Calculated properties

Task: estimate the HSE06 on r²SCAN geometries result for an In atom (neighbours O at 2.12, 2.17, 2.19, 2.24, 2.24 and 2.25 Å; nearest metal In at 3.19 Å; 2.73 Å from the defect) at interstitial H (charge +1; as a hydroxyl; nearest metals In at 2.7 Å, In at 2.7 Å, Ga at 2.9 Å, In at 3.6 Å and Ga at 4.0 Å) in low-density amorphous InGaZnO4 (5.53 g/cm³) (remark: such values missed their lab check, which had only other elements; a learned potential made the glass; the sign means little, as η is near 1).
Answer: ¹¹⁵In quadrupolar coupling constant C_Q -173 MHz and EFG asymmetry parameter η 0.91

Task: estimate the rev-vdW-DF2//r²SCAN+rVV10 result for the reaction O-H* + SiMe3(NMe2) → O-SiMe3* + HNMe2 (SiMe3(NMe2) = (dimethylamino)trimethylsilane) on Cu2O(100) with 5.6 bridging OH per nm² (a model of copper's native oxide) (1.43 nm² cell) (remark: r2SCAN+rVV10 missed its lab check on barriers).
Answer: E_a from the adsorbed state 0.76 eV and E_TS − E(separated reactants) -0.08 eV

Q: What does r²SCAN on r²SCAN+rVV10 geometries give for intact adsorbed hexafluoroacetylacetone (enol) on ZrO2(-111) (monoclinic, hydroxylated, bridging OH at 4.5 nm⁻²) (coverage 0.75 per nm²) (remark: at best metastable, as a reacted form is lower; a bond of the surface opens)?
A: The vacuum level (VL) shift due to the adsorbate, referenced to the adsorbate-free surface is 0.49 eV.

Q: What does unimolecular rate theory on CCSD(T)//PBE0-D3(BJ) give for gaseous Al(EtCp)I2 (10 Pa in 100 Pa of N2) (remark: the same calculation in ωB97M-V missed its lab check on main-group rates; faster routes may be missing)?
A: The log10 of the upper limit to the total single-step unimolecular decomposition rate in s⁻¹ at 100 °C is -13.5, the log10 of the upper limit to the total single-step unimolecular decomposition rate in s⁻¹ at 200 °C is -7.8, the log10 of the upper limit to the total single-step unimolecular decomposition rate in s⁻¹ at 300 °C is -4.2, the log10 of the upper limit to the total single-step unimolecular decomposition rate in s⁻¹ at 400 °C is -1.6 and the temperature where the upper bound to the summed rate of one-step unimolecular decomposition pathways equals 0.01 s⁻¹ is 380 °C.

Q: What does HSE06+D3(BJ)//r²SCAN+rVV10 give for a single Mo adatom on hydroxylated monoclinic HfO2(-111), with 2.3 terminal OH and 2.3 bridging OH per nm² (unreacted with the surface) (remark: the same calculation in r2SCAN+rVV10 missed its lab check)?
A: The energy required to remove the adatom from the surface to vacuum as a free atom is 1.38 eV.

Task: estimate the HSE06-D3//r²SCAN+rVV10 result for AlMe2Cl adsorbed on fluorinated wurtzite ZnO(0001), with 5.6 bridging F per nm² (coverage 0.92 per nm², intact) (remark: not checked against measurements; the slab has an unscreened polarization field; counts from the monomer, though the vapour can be largely dimers; at best metastable, as a reacted form is lower in r2SCAN+rVV10; a bond of the surface opens).
Answer: E_ad (negative values indicate attraction to the surface) -2.59 eV

Q: What does r²SCAN ΔSCF on r²SCAN+rVV10 geometries give for a C atom (in a molecule with no bond to the surface; bonded to H and 2 C; one of 4 alike) of intact adsorbed benzotriazole on am-SiO2 with a surface OH concentration of 4.1 per nm² (coverage 0.69 per nm²) (remark: not checked against measurements; one small patch, and a learned potential made the glass; the surface is metastable, as it has a lower form)?
A: The core-level C 1s binding-energy shift (relative to C bonded to H and 2 C in gaseous benzotriazole, 1.38 and 1.41 Å from its heavy neighbours) is -0.57 eV, the initial-state part of the C 1s shift (relative to C bonded to H and 2 C in gaseous benzotriazole, 1.38 and 1.41 Å from its heavy neighbours) is 0.21 eV and the final-state (screening) part of the C 1s shift (relative to C bonded to H and 2 C in gaseous benzotriazole, 1.38 and 1.41 Å from its heavy neighbours) is -0.78 eV.

Task: estimate the PBEsol + defect scattering theory result for a Nb vacancy (VNb) in niobium trialuminide (I4/mmm, tetragonal) (D022 structure) (remark: not checked against measurements; only the initial slope, as a whole at.% may add far less).
Answer: average residual resistivity per at.% over crystal directions, dilute limit 94.8 μΩ cm per at.%

Task: estimate the r²SCAN-D4//PBE0-D3(BJ) result for the gas-phase reaction Al(N(CH3)2)2(MeCp) → AlH(N(CH3)2)(MeCp) + CH3NCH2 (remark: the same calculation in ωB97M-V missed its lab check on main-group barriers).
Answer: ΔH‡_298 (single step) 161.6 kJ/mol

Task: estimate the r²SCAN+rVV10 result for polar orthorhombic (Pca21) ZrO2 with C on 3.12% of the cation sites (stress-free, one quasi-random Zr31CO64 cell) (remark: not checked against measurements).
Answer: a lattice parameter 5.269 Å, unit-cell edge b 5.066 Å and unit-cell dimension along the c axis 5.085 Å

Task: estimate the transition-state theory on rev-vdW-DF2//r²SCAN+rVV10 result for the reaction [C5H14NSi]* + TaCl5 → Cl* + [C5H14NSi]TaCl4* at a full inhibitor layer of (dimethylamino)trimethylsilane (bound by SiMe3(NMe2) → SiC5H14N* + ½ H2; 2.0 per nm²) on clean W(110) (1.48 nm² cell, gas at 10 Pa) (remark: not checked against measurements; an unconfirmed saddle; its electronic state is in doubt; with estimated vibrations).
Answer: base-10 logarithm of the unimolecular rate constant from the adsorbed state in s⁻¹ at 400 °C 7.5

Task: estimate the ωB97M-V//ωB97X-D3(BJ) result for the gas-phase dissociation Nb(NtBu)(NEt2)3 → Nb(NEt2)3 + NtBu (remark: not checked against measurements).
Answer: 0 K bond dissociation energy 5.60 eV